compound, symmetry, system, theory, remark, result
hydroxylated m-HfO2(001) at a bridging OH coverage of 7.6 nm⁻², -, "O atom (bonded to H and C; donating an H bond to O) of intact adsorbed HCOOH, θ = 0.95 nm⁻²", r²SCAN on r²SCAN+rVV10 geometries, "at best metastable, as a reacted form is lower", "Q_Bader of O (ground state) -1.23 e; Bader charge on O in the core-hole state, including the charge of the hole -0.71 e; adsorbate Bader electron gain in the core-hole state (overstates charge transfer) 0.17"
amorphous InGaO_x (In/Ga = 1/1), -, "In atom (bonded to 5 O; 3.71 Å from the defect) at an O vacancy (charge +2; the missing O was bonded to 3 Ga; nearest metals Ga at 2.0 Å, Ga at 2.2 Å, Ga at 2.3 Å, Ga at 3.2 Å and In at 3.5 Å)", r2SCAN, "such values missed their lab check, which had only other elements; a learned potential made the glass", ¹¹⁵In quadrupole coupling C_Q (eQV_zz/h) 192 MHz; asymmetry parameter η of the electric field gradient tensor 0.61
3C-SiC, F-43m, "Al on Si's site next to C on Si's site, 3C polytype, charge -1, Cs symmetry, local vibrational mode: the 2nd highest of 4, mostly of atoms other than the defect's C, in a phonon gap", RPBE at r²SCAN's lattice, "its lab check passed, but had no case like this", harmonic frequency 705 cm^-1
vanadium silicide (VSi2), "P6222, hexagonal", "free-standing wire, 0.95 nm across and running along [0001],, 36 atoms per unit cell, composition V12Si24, T = 300 K, transport along the wire axis", r2SCAN, "not checked against measurements; magnetic here, unlike the bulk, perhaps spuriously", "ballistic conductance 1.20 G₀; Sharvin conductance per unit area 0.130 ×10¹⁵ S/m²; ratio of ballistic conductance per cross-sectional area to that of the bulk 0.323; conductivity ratio σ/σ_bulk assuming equal, constant relaxation times 0.153; G↑/(G↑ + G↓) in the ballistic limit (↑ = majority spin) 50 %"